Within r²SCAN+rVV10, a Cu_Ge center in ordered GeSe₀.₂₅S₀.₇₅ [#2] (an ordered alloy, on the 2i site with 2 S + 1 Se neighbours at a mean 2.48 Å) is found to have a r_min(Cu–S), charge state q = 0 of 2.20 Å, a displacement of Cu from the lattice site in charge state 0 of 0.72 Å, a r_min(Cu–S), charge state q = -1 of 2.21 Å, a displacement of Cu from the lattice site in charge state -1 of 0.91 Å, a r_min(Cu–S), charge state q = -3 of 2.40 Å and a displacement of Cu from the lattice site in charge state -3 of 0.09 Å.